When Ba5S3H2F10 in P1, triclinic is calculated with r2SCAN+rVV10, the mean atomic volume is 18.9 Å³/atom. When Cu3LaS3 in Cmcm, orthorhombic is calculated with DFT (PBE), the mean atomic volume is 18.2 Å³/atom. We ran r2SCANh on double perovskite NbDyBa2O6 and found that its mean atomic volume is 15.0 Å³/atom. We ran HSEsol on LuCu2BS4 in I-42m and found that its ΔHf is -0.96 eV atom⁻¹. When SnRh2Te2 in P63/mmc, hexagonal is calculated with r2SCAN+rVV10, the calculated band gap is 0.00 eV. When MgSiSe3 in C2/m is calculated with r2SCAN+rVV10, the net magnetization is 0.00 Bohr magnetons per atom. When Ir3CrK2As4 in C222, orthorhombic is calculated with r2SCAN meta-GGA, the net magnetization is 0.00 Bohr magnetons per atom. When WSF4 in Pca21 is calculated with r2SCAN+U+rVV10, the ΔHf is -2.23 eV atom⁻¹. We ran r2SCAN meta-GGA on ZnErAsO in P4/nmm, tetragonal and found that its density is 7.99 g/cm3 and its energy relative to the most stable decomposition products is -15 meV/atom. When Y2Hf2O7 in P21 is calculated with r2SCAN meta-GGA, the net magnetization is 0.00 Bohr magnetons per atom. We ran r2SCAN+U on Mn2CoF6 in C2/c, monoclinic and found that its maximum on-site magnetic moment is 4.27 μ_B, its volume magnetization μ0M is 0.00 T and its FM stabilisation energy against the most favourable competing order is -14 meV per magnetic atom. When UZrO4 in P-1 is calculated with r2SCAN meta-GGA (remark: the magnetic order is undecided), the net magnetization is 0.00 Bohr magnetons per atom.